First-principles data

1. diamond cubic silicon, interstitial iron paired with tin at a substitutional site, charge +1, spin 3/2, about C2v symmetry, nucleus: Si with 4 Si at 2.35 to 2.39 Å and 1 Fe at 2.79 Å, 2.79 Å from the atom with the most spin: HSE06 hybrid DFT site spin magnetisation (Voronoi-cell integration) -0.020 electrons, s contribution to the site's PAW-sphere spin magnetisation 0.001 electrons, l = 1 component of the spin population in the atom's PAW sphere -0.012 electrons, d contribution to the site's PAW-sphere spin magnetisation 0.002 electrons
2. SiCl(CH₃)₃ + CH₃OH → Si(CH₃)₃(OCH₃) + HCl protolysis transition state in the gas phase, singlet reaction channel: ωB97X-D3(BJ) breaking Si–Cl bond length 2.41 Å, breaking-bond Si-Cl MBO 0.67, breaking H–O bond length 0.99 Å, breaking-bond H-O MBO 0.85, r(Si–O) for the bond being formed 2.03 Å, Mayer bond order of the incipient Si···O bond 0.51
3. W_6 on clean ZrN(100), lowest-energy non-flat-lying structure: r2SCAN+rVV10 (remark: the program warned about an electronic state) d_min(W-W) in the cluster 2.33 Å, d_min to surface N 2.06 Å, cluster net charge from Bader analysis -0.45 e, μ_spin(cluster), Hirshfeld 0.5 Bohr magnetons, cluster–substrate binding energy excluding the relaxation of the detached cluster (positive = bound) 14.19 eV
4. Hf₀.₅Zr₀.₅O₂ in the tetragonal P42/nmc structure with Gd replacing 12.5% of the cations, charge-balanced by vacancies on 3.12% of the O sites, film constrained in plane to the (111) net of the polar phase, biaxially strained by -2%, own lowest-energy orientation, alloy modeled by one Hf₁₄Zr₁₄Gd₄O₆₂ SQS: DFT-LDA (remark: not checked against measurements; the tetragonal cell is distorted, and is tetragonal only on average; nearer to cubic than to tetragonal) average high-frequency dielectric constant ε∞ 5.26
5. oxygen adatom on the (111) face of rhodium with a pre-existing adlayer of 1.3 2,4-pentanedionate ligands per nm², 1.57 nm² cell, acac: acetylacetonate: rev-vdW-DF2 (remark: this method missed its lab check on clean surfaces; the clean surface's cell may differ in width) ΔΔE_ads vs. clean surface (positive = weaker binding) 0.00 eV
6. amorphous In-Ga-Zn oxide (In:Ga:Zn = 4:1:1), O atom (bonded to 3 In; 2.82 Å from the defect) at an O vacancy holding one H (charge +1; as H on metal; the missing O was bonded to 3 In and 1 Ga; nearest metals In at 2.1 Å, Ga at 2.2 Å, In at 2.3 Å, In at 2.7 Å and Zn at 3.0 Å): r2SCAN meta-GGA (remark: not checked against measurements; a learned potential made the glass; without the cell's charged background, about 0.2 eV higher per unit of positive charge; with the core hole its sign may differ) O 1s XPS binding energy shift (initial-state approximation) referenced to the mean of all O sites in the defect-free film 0.06 eV, change in the atom's initial-state O 1s binding energy on introducing the defect 0.23 eV
7. a-InGaZnO (In:Ga:Zn = 1:2:1), O atom (of a hydroxyl; neighbours Zn at 2.06 Å (which has 4 O), In at 2.21 Å (5 O), In at 2.37 Å (5 O); H at 0.990 Å; 0.99 Å from the defect) at interstitial H (charge -1; as a hydroxyl; nearest metals Zn at 2.3 Å, Zn at 2.4 Å, Ga at 2.5 Å, In at 2.7 Å and In at 3.0 Å): r2SCAN ΔSCF (remark: a learned potential made the glass; metals trap two of the electrons, and in HSE06 such forms are almost never as stable as charge +1; without the cell's charged background, about 0.2 eV higher per unit of positive charge) oxygen 1s core-level binding energy minus its mean value in the film without defects 0.62 eV
8. clean Ru(0001) surface, reaction HfCp(NMe2)3 → C11H22HfN3* + H* (by C-H scission; HfCp(NMe2)3 = (cyclopentadienyl)tris(dimethylamido)hafnium), 1.01 nm² supercell: r2SCAN+rVV10 (remark: crowded by its periodic images) dTS(C–H) of the bond cleaved in the reaction 1.50 Å, lower bound on the imaginary frequency along the reaction coordinate at the transition state 964 cm-1, zero-point correction to the TS energy referenced to the separated reactants -0.13 eV
9. clean Si(001)-(2×1), reaction N (adatom) + Si (top layer) → N (top layer) + Si (adatom) (an adatom's exchange into the top layer), 2.36 nm² surface cell: transition-state theory on HSE06-D3(BJ)//r2SCAN+rVV10 (remark: not checked against measurements; a bare dimer is flat rather than buckled in some state; its electronic state is in doubt) log10 of the rate constant in s⁻¹ at 400 °C 5.0, log10 of the rate constant in s⁻¹ at 600 °C 6.8, log10 of the rate constant in s⁻¹ at 800 °C 8.0, log10 of the rate constant in s⁻¹ at 1000 °C 8.8
10. free-standing (011) slab of polar orthorhombic (Pca21) Hf₀.₅Zr₀.₅O₂ with 8 cation layers, polarized along c, alternating planes of hafnium and zirconium, ion pairs added at 1 per 37 Å², F⁻ on the positive face and H⁺ on the negative face: r2SCAN+rVV10 (remark: the same calculation in HSE06 missed its lab check; sensitive to the arrangement of H; the k-mesh can miss a band edge) IE from the bulk valence band edge (P⁺ face) 8.62 eV, IP (bulk VBM, P⁻ surface) 6.14 eV
11. gas-phase reaction TaCl2(NMe2)3 → TaCl(NMe2)3 + Cl: PBE0-D3(BJ) length of the Ta-Cl bond to the dissociating ligand before dissociation 2.428 Å, total Wiberg-Mayer bond order to the leaving ligand 0.66, relaxed force constant of the breaking bond 151 N/m, Bader charge of the leaving ligand in the reactant -0.70 e, electronic dissociation energy to unrelaxed fragments 536 kJ mol⁻¹
12. reaction MoCp(CO)* → Mo(Cp)* + CO* on Mo(110): harmonic transition-state theory on RPBE//rev-vdW-DF2 log10 of the backward rate constant in site⁻¹ s⁻¹ at 300 °C and unit coverages 12.7
13. substitutional F on the O site in amorphous In-Ga-O (In:Ga = 2:1), per-site values, averaged: r2SCAN meta-GGA (remark: a learned potential made the glass; not checked against measurements; some of its traps are shallow in r2SCAN, and may ionise in a larger cell) transition level ε(+1/−1) measured down from the CBM -1.33 eV
14. gas-phase reaction VPh4 → VPh3 + Ph: a collision-limit estimate on ωB97M-V//PBE0-D3(BJ) (remark: not checked against measurements) log₁₀ of the upper-bound high-pressure-limit rate coefficient in s⁻¹ at 200 °C -7.7, log₁₀ of the upper-bound high-pressure-limit rate coefficient in s⁻¹ at 300 °C -2.9, log₁₀ of the upper-bound high-pressure-limit rate coefficient in s⁻¹ at 400 °C 0.5
15. Fe (iron) (space group Im-3m), cleavage through a sheet of Ge on Fe sites in the (110) plane, Ge areal density 4.55 nm⁻², i.e. 1 per 4 in-plane primitive cells, uncharged cell, interlayer spacing 1.97 Å at the cut: DFT (PBEsol) traction at a rigid opening displacement of 2.2 Å 6.03 GPa
16. amorphous In-Ga oxide (In:Ga = 1:5), O atom (bonded to 3 Ga; 2.92 Å from the defect) at interstitial H (charge -1; as H on metal; nearest metals Ga at 1.7 Å, In at 2.0 Å, Ga at 3.1 Å, Ga at 3.2 Å and Ga at 3.2 Å): LAK on r2SCAN geometries (remark: such values missed their lab check; a learned potential made the glass; usually not the lowest form at this charge; includes a lasting rearrangement of the glass) oxygen-17 quadrupolar coupling C_Q 4.22 MHz
17. aqueous [Ru(C4H4NO2)(H2O)5]²⁺, octahedral, doublet, ligand bound by 1 amide N; ligand, in any protonation state: succinimidate: B3LYP-D4/C-PCM with no outer waters highest harmonic vibrational frequency 3791 cm-1
18. an isolated pair of neutral K and Re atoms, lowest electronic state found, relative to the separate atoms: scalar-relativistic r2SCAN (remark: not checked against measurements) interatomic potential at 0.3 Å 8181.1 eV, interatomic potential at 0.35 Å 5469.3 eV, interatomic potential at 0.4 Å 3766.4 eV, interatomic potential at 0.45 Å 2643.1 eV, interatomic potential at 0.5 Å 1898.5 eV, interatomic potential at 0.6 Å 1049.9 eV
19. magnesium–cobalt neutral-atom pair in isolation, energetically most favorable electronic state identified: scalar-relativistic r2SCAN HOMO level at 0.15 Å separation -2.56 eV, HOMO level at 0.2 Å separation -2.80 eV, HOMO level at 0.25 Å separation -2.65 eV, HOMO level at 0.3 Å separation -5.90 eV, HOMO level at 0.35 Å separation -5.58 eV, HOMO level at 0.4 Å separation -5.21 eV
20. amorphous In-Ga-Zn oxide (In:Ga:Zn = 3:1:1), O atom (bonded to 3 In and 1 Ga at 1.87 to 2.30 Å), defect-free, quenched sample 3: HSE06 on r2SCAN geometries (remark: such values missed their lab check; a learned potential made the glass) oxygen-17 quadrupolar coupling C_Q 2.69 MHz
21. a-InGaZnO (In:Ga:Zn = 1:3:2), O atom (neighbours Ga at 1.83 Å (which has 3 O), Zn at 1.89 Å (4 O), Zn at 2.08 Å (4 O); 2.8 Å from the defect) at an O vacancy holding two H (charge 0; as two H on metals; the missing O was bonded to 2 Ga and 1 Zn; nearest metals Ga at 1.7 Å, Zn at 2.0 Å, Ga at 2.0 Å, Ga at 3.1 Å and In at 3.4 Å): HSE06 ΔSCF on r2SCAN geometries (remark: not checked against measurements; a learned potential made the glass) oxygen 1s core-level binding energy minus its mean value in the film without defects -0.29 eV
22. amorphous form of In₂O₃, In atom (bonded to 6 O at 2.11 to 2.59 Å), pristine, quenched model 4: HSE06 on r2SCAN geometries (remark: such values missed their lab check, which had only other elements; a learned potential made the glass) ¹¹⁵In quadrupole coupling C_Q (eQV_zz/h) 230 MHz
23. originally bare (010) face of alpha-MoO₃ after uptake of 3.1 HF molecules per square nanometer, 1.29 nm² surface cell: r2SCAN+rVV10 (remark: from a provisional projection; the slab may be too thin) mean ICOHP for F-H pairs where the added F binds to 1 H -8.94 eV, ICOBI_avg (F–H) for added F with 1 F–H bonds 0.61
24. TiN (titanium nitride) (space group Fm-3m), dissolved Au, Δμi ≤ 0 and vacancy E_f ≥ 0 as the only bounds on the rich limits, no limits from other compounds: RPBE on r2SCAN geometries (remark: the same calculation in r2SCAN missed its lab check) Ti-rich equilibrium activation enthalpy of diffusion via V_N, with its most stable site as the zero of energy 3.05 eV, N-rich equilibrium activation enthalpy of diffusion via V_N, with its most stable site as the zero of energy 6.65 eV
25. an isolated pair of neutral Ta and Pt atoms, lowest electronic state found, head-on collision, by centre-of-mass energy: scalar-relativistic r2SCAN (remark: not checked against measurements) distance of closest approach at 300 eV 0.992 Å, distance of closest approach at 1000 eV 0.766 Å, distance of closest approach at 3000 eV 0.582 Å
26. amorphous SrTiO₃ network, reaction Ti-O + H2O → Ti-OH + H-O of one molecule with one Ti-O bond, for one 1.76 Å Ti–O bond chosen for a low-energy transition state, attacked Ti bonded to 5 O, leaving O bonded to 1 Ti and 2 Sr at 96° and 141° to that bond: rev-vdW-DF2 on r2SCAN+rVV10 geometries (remark: the same calculation in r2SCAN+rVV10 missed its lab check on reaction energies; a learned potential made the glass; other bonds change too; the search is unsure in glasses with a metal; the attacked bond doesn't fully break) overall reaction energy from the free gas molecule and guest-free glass to the product (negative if downhill) -0.84 eV
27. the gas-phase dissociative ionization e⁻ + HNEtMe → CH3NHCHCH3⁺ + H + 2 e⁻, parent molecule: ethylmethylamine: PBE0-D3(BJ)//ωB97X-D3(BJ) thermochemical onset at 0 K 9.05 eV
28. reaction Ti(CH3)2Cp2(g) + 4 SiH3Cl(g) → TiSi2(s) + 2 SiCl2(g) + 6 C2H4(g) + 2 H2(g): optB88-vdW//rev-vdW-DF2 (remark: this method missed its lab check, putting depositions too far uphill) ΔEel for the reaction 3.57 eV, Gibbs free energy change at 200 °C for gaseous reactants and products each at 1 bar 0.11 eV, Gibbs free energy change at 300 °C for gaseous reactants and products each at 1 bar -0.65 eV, Gibbs free energy change at 400 °C for gaseous reactants and products each at 1 bar -1.39 eV
29. Al(iPr-amd)I adsorbed on Al/Co-terminated CoAl(110), iPr-amd: N,N'-diisopropylacetamidinate: rev-vdW-DF2 (remark: this method missed its lab check; a bond is so stretched that an adsorbate may be little more than its pieces; some starts fell apart, so it may be short-lived) formation energy relative to Al(s), CH₄(g), NH₃(g), HI(g) and H₂(g) 1.50 eV
30. a Ga dangling bond (backed by two As and one O) near the interface of Al2O3 on Ga-terminated GaAs(001), 0.8 Å into the GaAs from interface 1, the upper cation-terminated (001) face of GaAs against Al2O3, total charge +1, reaction: Ga-H + H in a bond of the channel → bare Ga + H2: HISS + transition-state theory with a kT/h prefactor (remark: one path at one site in one model; the bonds that change differ from those named; the reactants have a lower arrangement; not checked against measurements) log10 of the ZPE-corrected forward rate constant in s⁻¹ at 125 °C -0.8, log10 of the ZPE-corrected forward rate constant in s⁻¹ at 400 °C 5.1
31. the aqueous cleavage of the Si-N bond of Si(NHSiH3)2F-NHSiH3 (a cluster model of silicon nitride) by NH2O⁻, 3 further explicit waters, etchant at 1 mol/L, associative path: LC-ωPBE-D3(BJ)/SMD//B3LYP-D4 (remark: this method missed its lab check; ωB97M-V's Si-N barriers are far below those from measured etch rates) Gibbs free energy barrier at 25 °C (largest rise from the reactants or any preceding minimum) 64.6 kJ mol⁻¹, log10 of the per-bond transition state theory rate in s⁻¹ at 25 °C in 1 M etchant 1.5
32. gaseous C6F14, name: perfluorohexane: r2SCAN-D4//ωB97X-D3(BJ) (remark: not checked against measurements) AEA (highly stretched anion) 0.36 eV, vertical photodetachment energy of the anion (markedly stretched structure) 3.08 eV